Calculated properties

rev-vdW-DF2 run on α-cristobalite SiO₂(101) slab bearing 4.9 single silanols (≡Si-OH) per square nanometer of surface, band of the Hf-O stretch of O bonded to Hf and Mg (one mode per cell) at the reacting site after the step Mg-O-H* + Hf(NMe2)4 → Mg-O-Hf(NMe2)3* + HNMe2 (earlier: MgCp2 binds at O-H and loses Cp as CpH, then H2O replaces the grafted group's Cp with OH, releasing CpH), 1.6 nm² surface cell (remark: the product may have lower forms) finished: mean bond length ⟨r⟩ of the stretching bonds = 1.902 angstrom
r2SCAN on HSE06 geometries run on hexagonal gallium nitride, V_{N}–Mn_{Ga}, charge +1, spin 2, about Cs symmetry, nucleus: Ga with 4 N at 1.94 to 1.98 Å, 3.25 Å from the atom with the most spin finished: ⁶⁹Ga quadrupolar coupling constant C_Q = 10.2 MHz, Voronoi spin population of the atom = 0.010 electrons
HSE06 ΔSCF on r2SCAN+rVV10 geometries run on bare AlN (101̄0) substrate, Si atom (bonded to 3 Cl and Si; one of 2 alike) of intact adsorbed Si2Cl6, coverage 1.08 × 10¹⁴ cm⁻² (remark: its lab check passed, but had no case like this; at best metastable, as a reacted form is lower; less sure, as electrons probably drifted into a level that the hole pulls down) finished: Si 2p3/2 core ionization energy (relative to the vacuum level of the surface with no adsorbate, calibrated using one experimental peak) = 108.96 eV
r2SCAN+rVV10 on rescaled r2SCAN geometries run on Ti2AlC [P63/mmc], He trapped at a vacancy of Al, He next to 3 Ti (remark: not checked against measurements) finished: interstitial He–vacancy binding energy without zero-point correction (positive = attractive) = 1.84 eV, trapping energy of interstitial helium at the vacancy (positive if trapping is favourable, including r2SCAN zero-point energy) = 1.85 eV
r2SCAN+rVV10 run on TiO₂(001) (anatase, hydroxylated, terminal OH at 4.7 nm⁻²), Si atom (bonded to H and 3 Cl, and to O of the surface) of intact adsorbed SiHCl3, coverage 0.78 × 10¹⁴ cm⁻² (remark: the real surface's full reconstruction is left out) finished: internuclear distance of the silicon-hydrogen bond = 1.46 angstrom, smallest bonded Si–Cl distance = 2.05 angstrom, max. Si-Cl bond distance = 2.29 angstrom, Si–O(surf) bond length = 1.65 angstrom, vertical distance above the highest heavy atom of the adsorbate-free surface = 0.9 angstrom
HSE06 run on α-alumina, Coᵢ, charge 0, spin 1/2, about C1 symmetry, nucleus: O with 4 Al at 1.89 to 2.00 Å and 1 Co at 2.24 Å, 2.24 Å from the atom with the most spin (remark: this charge is never the stable one) finished: integrated p spin density inside the atomic PAW sphere = 0.014 electrons
r2SCAN+rVV10 run on amorphous Al3O3N, reaction Al-O + H2 → Al-H + H-O of one molecule with one Al-O bond, at one 1.74 Å bond picked for a low transition state, with the attacked Al bonded to 3 O and 1 N, and the leaving O to 3 Al at angles of 117° and 126° to the bond, in the product (remark: a learned potential made the glass; other bonds change too; the attacked bond doesn't fully break) finished: leaving-group distance d(Al–O_lg) at the attacked Al = 1.86 angstrom, Al(attacked)–H(attacking, from the molecule) distance = 1.78 angstrom, H(attacking)–H(transferred) distance = 1.87 angstrom, distance between the leaving-group oxygen and the transferring hydrogen = 0.98 angstrom
r2SCAN ΔSCF on r2SCAN+rVV10 geometries run on amorphous HfO2 with 6.7 F per nm², Si atom (bonded to 4 F, and to O of the surface) of intact adsorbed SiF4, coverage 0.84 per nm² (remark: not checked against measurements; one small patch, and a learned potential made the glass; the surface is metastable, as it has a lower form; a bond of the surface opens) finished: XPS chemical shift of Si 2p3/2 vs. Si bonded to 4 F in SiF₄(g) = -2.40 eV, initial-state contribution to the Si 2p3/2 core-level shift relative to Si bonded to 4 F in gas-phase SiF₄ = -0.33 eV, final-state relaxation contribution to the Si 2p3/2 chemical shift from silicon bonded to 4 fluorine atoms in the free SiF₄ molecule = -2.07 eV
G0W0@ωB97X-D3(BJ)//ωB97X-D3(BJ) run on gaseous ZrMeCl2, name: dichloro(methyl)zirconium (remark: not checked against measurements) finished: vertical ionization energy from occupied level 7 (counted from the HOMO, degenerate levels as one) = 14.3 eV, vertical ionization energy from occupied level 8 (counted from the HOMO, degenerate levels as one) = 22.0 eV, vertical ionization energy from occupied level 9 (counted from the HOMO, degenerate levels as one) = 24.4 eV, vertical ionization energy from occupied level 10 (counted from the HOMO, degenerate levels as one) = 37.6 eV, vertical ionization energy from occupied level 11 (counted from the HOMO, degenerate levels as one) = 38.1 eV
HSE06 run on zincblende gallium phosphide [F4̄3m], Zr_{Ga}, charge -1, spin 1, about Td symmetry, nucleus: Zr with 4 P at 2.51 to 2.52 Å, part of the defect and with the most spin finished: Voronoi spin population of the atom = 1.140 electrons, PAW-sphere s spin population of the atom = 0.063 electrons, integrated p spin density inside the atomic PAW sphere = -0.004 electrons, atomic d spin population ρ_d (PAW sphere) = 0.653 electrons
r2SCAN+rVV10 run on OH-functionalized amorphous InGaZnO₄ (6.9 groups/nm²), reaction O-H* + GaMe3 → O-GaMe2* + CH4 (first ligand exchange), cell area 1.16 nm² (remark: one patch of a glass that a learned potential made) finished: vibrational zero-point contribution to the energy barrier from the adsorbed state = -0.11 eV, ZPE correction to the TS energy (relative to separated reactants) = -0.05 eV, ZPE correction to E_ads (before reaction) = 0.06 eV, ZPE correction to the reaction energy from separated reactants to separated products = 0.01 eV
binary-encounter-Bethe (BEB) theory on Hartree-Fock orbitals with an ωB97M-V threshold run on gaseous TeCl(NHtBu), name: (tert-butylamido)chlorotellurium (remark: not checked against measurements) finished: electron-impact TICS at 70 eV = 20.4 Å², electron-impact TICS at 100 eV = 19.6 Å², electron-impact TICS at 200 eV = 15.2 Å², electron-impact TICS at 500 eV = 8.79 Å², electron-impact TICS at 1000 eV = 5.29 Å²
rev-vdW-DF2 run on clean (2 × 1) Si(001) surface, band of the wag of GeH2 bonded to two Ge (one mode per cell) at the reacting site after the step Ge2H6(g) → Ge2H5* + H* (at the two atoms of one dimer (bare Si and bare Ge)), 2.4 nm² surface cell (remark: the product may have lower forms) finished: vibrational frequency in the harmonic approximation = 547 cm⁻¹
PW6B95-D3(BJ)//ωB97X-D3(BJ) run on gas-phase ligand exchange Ir(acac)(cod) + TiCl4 → Ir(cod)Cl + Ti(acac)Cl3, acac: acetylacetonate, cod: 1,5-cyclooctadiene (remark: not checked against measurements) finished: enthalpy of reaction at 298 K = 32.0 kJ mol⁻¹
transition-state theory on r2SCAN+rVV10 run on amorphous Nb2O5, reaction Nb-O + H2S → Nb-SH + H-O of one molecule with one Nb-O bond, at one 3.39 Å bond picked for a low transition state, with the attacked Nb bonded to 5 O, and the leaving O to 2 Nb at angles of 113° and 134° to the bond (remark: not checked against measurements; a learned potential made the glass; other bonds change too; may be several orders of magnitude too high; the search is unsure in glasses with a metal; rough, as the saddle's unstable mode wasn't resolved; the attacked bond doesn't fully break; a higher saddle may lie on the way; counted from a lower form of the glass; no tunnelling or back reaction) finished: reaction rate per bond at 25 °C in equilibrium with a gas reservoir at 1 bar (log10 of the value in s⁻¹) = 5.2
optB88-vdW//rev-vdW-DF2 run on Al(N(CH3)3) adsorbed on Al/Cu-terminated θ-CuAl2(101) (remark: the same calculation in rev-vdW-DF2 missed its lab check) finished: reaction energy to form it from solid aluminum and gaseous CH₄, NH₃ and H₂ = 1.44 eV
r²SCAN run on amorphous In2O3, In atom (bonded to 6 O at 2.04 to 2.41 Å), defect-free, quenched sample 5 (remark: such values missed their lab check, which had only other elements; a learned potential made the glass) finished: ¹¹⁵In quadrupole coupling C_Q (eQV_zz/h) = -262 MHz, EFG asymmetry parameter η = 0.16
r2SCAN+rVV10 run on hydroxylated monoclinic ZrO2(-111), with 4.5 bridging OH per nm², reaction (O)2Zr(NEtMe)2* + H2O → (O)2Zr(NEtMe)(OH)* + HNEtMe (co-reactant's ligand exchange; following O-H* + Zr(NEtMe)4 → O-Zr(NEtMe)3* + HNEtMe and then O-H* + O-Zr(NEtMe)3* → (O)2Zr(NEtMe)2* + HNEtMe; the grafted Zr is bonded to four O of the surface), 1.33 nm² cell (remark: this method missed its lab check on barriers; the path ends above the lowest product, and the step's own rise may be far lower; the reference surface relaxed to a lower form) finished: ΔE‡_overall, largest rise from any state to a subsequent one, desorption step included = 2.19 eV
DD-PBE0 on HSE06 geometries run on beta-Ga2O3 [C2/m], Be on Ga's site next to interstitial H, charge +1, spin 1/2, on the Ga site with 4 O at a mean 1.84 Å, about C1 symmetry, nucleus: Ga with 6 O at 1.91 to 2.11 Å, 2.11 Å from the atom with the most spin finished: ⁶⁹Ga quadrupolar coupling constant C_Q = 16.0 MHz, Voronoi spin population of the atom = -0.005 electrons
r²SCAN run on zincblende aluminum antimonide, Hf_{Al}, defect charge of +1 finished: off-centre shift of hafnium relative to the lattice site = 0.00 angstrom
PBEsol at r2SCAN's lattice run on ZnTe (zinc telluride) [F4̄3m], Hᵢ, C2v-symmetric defect, net charge -1 finished: mean H–Zn distance over 2 neighbors of the defect H atom in a 64-site cell with one k-point = 1.739 angstrom
RPBE//rev-vdW-DF2 run on the reaction CH3OH* → CH3O* + H* on Al-terminated Ni2Al3(10-11) finished: energy barrier for the surface reaction from the adsorbed initial state = 0.32 eV, transition-state level on the energy profile, with the gas-phase reactant as zero = -0.14 eV
optB88-vdW//rev-vdW-DF2 run on Cl* on Ni-terminated delta-Ni₂Si(100), axes b < a < c, pre-covered by 5.7 I*/nm², supercell area of 1.05 nm² (remark: the same calculation in rev-vdW-DF2 missed its lab check on clean surfaces) finished: adsorption energy (negative values indicate binding) = -3.03 eV, coverage-induced change in adsorption energy from the clean surface (positive if weaker) = 0.47 eV
PBEsol ΔSCF on HSE06 geometries run on Hf₀.₅Zr₀.₅O₂/SiO₂ bilayer on (001) silicon, Si atom (bonded to 4 O at 1.60 to 1.68 Å; 3.9 Å from the defect's centre; 2.6 Å into the amorphous SiO2 from the SiO2/Hf0.5Zr0.5O2 interface nearest the channel's lower face) at interstitial H (charge +1; 2.8 Å into the amorphous SiO2 from the SiO2/Hf0.5Zr0.5O2 interface nearest the channel's lower face) in a stack (remark: atoms' shifts narrowly missed their lab check; one small model of the interface; a final state kept from drawing electrons into an empty level; the frozen core made Si's shifts 12% too large in test molecules) finished: ΔE_B(Si 2p) relative to the same atom in the defect-free system = 0.21 eV, ΔE_B^initial(Si 2p) vs. the same atom without the defect = 0.22 eV, final-state (screening) contribution to the Si 2p binding energy shift relative to the same atom in the defect-free structure = -0.01 eV
B3LYP-D4/C-PCM run on NH₃-aided aqueous reaction of water with the SiCN model cluster Si(CH₃)₂(NH₂)-NHSiH₃ that breaks the Si–N bond, 1 M etchant, 3 more waters treated explicitly, associative channel (remark: this method missed its lab check; ωB97M-V's Si-N barriers are far below those from measured etch rates) finished: ΔG(lower → upper point) at T = 25 °C using the barrier-determining pair from ωB97M-V = 82.3 kJ mol⁻¹
G0W0@ωB97X-D3(BJ)//ωB97X-D3(BJ) run on gaseous Ta(NH2)5, name: pentaamidotantalum (remark: not checked against measurements) finished: vertical ionization energy from occupied level 13 (counted from the HOMO, degenerate levels as one) = 25.3 eV, vertical ionization energy from occupied level 14 (counted from the HOMO, degenerate levels as one) = 25.8 eV
r2SCAN ΔSCF on r2SCAN+rVV10 geometries run on clean C54-TiSi₂(001), surface Ti atom (bonded to 8 Si, and to O of the adsorbate; level with the adsorbate-free surface's top heavy atom; one of 2 alike) beside intact adsorbed SO2, coverage 0.64 × 10¹⁴ cm⁻² (remark: its lab check passed, but had no case like this; the thin slab distorts; the surface is metastable, as it has a lower form; at best metastable, as a reacted form is lower) finished: Ti 2p3/2 binding energy shift relative to the substrate peak = 0.55 eV, Ti 2p3/2 CLS in the initial-state approximation, relative to the substrate peak = 0.90 eV, core-hole screening contribution to the Ti 2p3/2 BE shift relative to the substrate signal = -0.35 eV
RPBE//rev-vdW-DF2 run on SiH₂CH₃ adsorbed on the Si-terminated (101̄2) face of TaSi₂ after preadsorption of 7.9 CH₃ species per nm², supercell area of 1.53 nm² (remark: the same calculation in rev-vdW-DF2 missed its lab check on clean surfaces; the surface itself rearranges; the layer rearranges into a higher form than its reference, and a lower one may exist; an adsorbed state may be short-lived; the layer has a lower arrangement that the search missed) finished: ΔE_f (vs. CH₄(g), SiH₄(g), H₂(g)) = 1.45 eV, coverage-induced change in adsorption energy from the clean surface (positive if weaker) = 1.50 eV
rev-vdW-DF2 run on Pd2 cluster on freestanding monolayer MoS₂ with one in 16 top S atoms missing, best structure from the search, no reaction with the substrate (remark: the same calculation in r2SCAN+rVV10 missed its lab check; each separated part has a vacancy of its own; the flat form isn't level) finished: per-atom dissociation energy of the supported cluster into isolated adatoms = -0.89 eV, adatom detachment energy (one atom, final state an isolated adatom) = -1.78 eV
r2SCAN+rVV10 run on single Ru adatom at an A step (square microfacet) of Ru(0001) whose edge carries Sb in every third site (remark: this method missed its lab check on barriers; the adatom is metastable, as it's lower once it enters or rearranges the surface; the program warned about an electronic state; functionals disagree on its spin; the slab's magnetism may be an artefact; the added element's arrangement is assumed) finished: step-descent barrier by exchange, from the upper step edge = 0.436 eV, Schwoebel barrier for exchange at the step edge (descent saddle less terrace saddle) = 0.177 eV
r²SCAN run on single hydrogen atom at an oxygen vacancy site in amorphous In-Ga-Mg oxide, cation ratio In:Ga:Mg = 1:1:1, site mean, E_F set to the CBM, μ values = ½E(O₂) and ½E(H₂) (remark: a learned potential made the glass; not checked against measurements) finished: defect formation energy, q = +1 = 3.63 eV
RPBE//rev-vdW-DF2 run on conversion of adsorbed MoF₆ and adsorbed silicon into adsorbed MoF₅ and adsorbed SiF on Mo(111) (remark: the path may rise further; only an estimate, as no saddle converged) finished: barrier height from the separately adsorbed reactants = 0.80 eV